Crystal & Method & Migration energy barrier [eV] & Trap binding energy (E$_B$) [eV] & log₁₀ of the apparent diffusion constant in m²·s⁻¹ & log₁₀ of the apparent Sieverts' constant K$_S$ in mol/(m³·√Pa) \\
\hline
H in Mo containing 10000 ppm Sc at 150 °C & LDA & 0.117 & 0.273 & -10.45 & -2.83 \\